the gas-phase dissociative electron attachment e⁻ + HfCl3I → HfCl3 + I⁻ / B2GP-PLYP-D3(BJ)//ωB97X-D3(BJ) (remark: not checked against measurements) / thermodynamic threshold (T = 0 K) 0.92 eV
hydrogenated amorphous silicon carbonitride (SiCN:H) with 39% H (modelled as Si36N22C28H54), reaction Si-CH3 + HF → Si-F + CH4 of one molecule with one Si-CH3 bond, at one 1.86 Å bond picked for a low transition state, with the attacked Si bonded to 2 N and 2 C, and the leaving C to 3 H and 1 Si at angles of 110°, 111° and 112° to the bond, in the product / r2SCAN+rVV10 (remark: the glass is a bond-switching model) / atoms-in-molecules (AIM) charge on the Si undergoing attack 3.09 e / net atomic charge of the molecule's F from Bader analysis -0.87 e
WSi2 [I4/mmm], Al migration by the vacancy mechanism, on Si's site, paired with a vacancy of Si / RPBE on r2SCAN geometries (remark: not checked against measurements; may not be converged with the cell's size) / Eb(solute–vacancy), with Eb > 0 for attraction -0.17 eV
InMe3 adsorbed on amorphous Al2O3 with 7.2 OH per nm², coverage 0.90 per nm², intact / RPA+rSE@PBEsol//r2SCAN+rVV10 (remark: not checked against measurements; one small patch, and a learned potential made the glass; the surface is metastable, as it has a lower form; at best metastable, as a reacted form is lower in r2SCAN+rVV10; a bond of the surface opens) / adsorption energy, negative when adsorption is favourable -1.25 eV
a 3-atom Ni cluster on bare monoclinic HfO2(-111), lowest heaped or upright form / r2SCAN+rVV10 (remark: the heaped form may be barely stable, or a saddle) / shortest Ni-Ni internuclear distance in the cluster 2.20 Å / distance to the nearest surface O atom 1.94 Å / cluster net charge from Bader analysis 0.20 e / net spin magnetisation of the cluster by Hirshfeld partitioning 2.1 μ_B / adhesion energy relative to the free cluster frozen in its supported geometry (positive = bound) 4.29 eV
amorphous phase of Si₄O₅N₂, one Cl2 molecule, at one cell's lowest site, centred 2.55 Å from the nearest atom of the undisturbed glass, closest contact Cl to O 2.80 Å / PBE0-D3(BJ) on r2SCAN+rVV10 geometries (remark: not checked against measurements; a learned potential made the glass; for the intact gas, which may also react with the glass) / E_sol (vs. free gas, < 0 if bound) 0.06 eV
amorphous SiO₂ with 4.1 OH/nm², reaction O-H* + HfCpCl3 → O-Hf(C5H5)Cl2* + HCl (HfCpCl3 = trichloro(cyclopentadienyl)hafnium) at a full inhibitor layer of (dimethylamino)trimethylsilane (bound by SiMe3(NMe2) + H* → SiC3H9* + C2H7N; 2.8 per nm²), 1.45 nm² cell, gas at 10 Pa / transition-state theory on HSE06-D3(BJ)//r2SCAN+rVV10 (remark: not checked against measurements; one patch of a glass that a learned potential made; the slab has a lower form; with estimated vibrations) / lg(k/s⁻¹) for the reaction starting from the adsorbed state, 250 °C -9.0
gaseous AlMe(nBu), name: butyl(methyl)aluminium / binary-encounter-Bethe (BEB) theory on Hartree-Fock orbitals with an ωB97M-V threshold (remark: not checked against measurements) / σ_ion (total, electron impact, 50 eV) 16.7 Å² / σ_ion (total, electron impact, 70 eV) 17.3 Å² / σ_ion (total, electron impact, 100 eV) 16.5 Å² / σ_ion (total, electron impact, 200 eV) 12.8 Å² / σ_ion (total, electron impact, 500 eV) 7.31 Å² / σ_ion (total, electron impact, 1000 eV) 4.39 Å²